formula	space group	case	functional	static ω_min in the supercell (SCPH, ML potential, T = 300 K) [1/cm]	lowest static phonon frequency among unit-cell-doubling modes at 300 K from SCPH using a machine-learning interatomic potential [1/cm]	SCPH anharmonicity parameter σ at T = 300 K with quantum nuclear motion, using a machine-learning interatomic potential	vibrational free energy F_vib at T = 300 K (SCPH, ML potential) [meV per atom]	lowest temperature of dynamical stability from SCPH with an MLIP [K]	anharmonicity measure σ^A at 300 K without zero-point motion (SCPH, machine-learned potential)
HfZr₂C₂	C2/m	temperature: 300	PET-OMAD, anharmonic (SCPH), on a structure that the potential relaxed and DFT didn't	64	70	0.15	28.2	0.0	0.14
NaCuGe	I4/mmm	temperature: 300	PET-OMAD, anharmonic (SCPH), on a structure that the potential relaxed and DFT didn't	20	29	0.29	-35.2	0.0	0.28
BaPb₆Sn₂	P4/mmm	temperature: 300	PET-OMAD, anharmonic (SCPH), on a structure that the potential relaxed and DFT didn't	11	11	0.39	-108.4	0.0	0.39